First-principles data

Within hybrid DFT (HSE06), rocksaline MoMgN2 is found to have a calculated energy gap of 1.24 eV.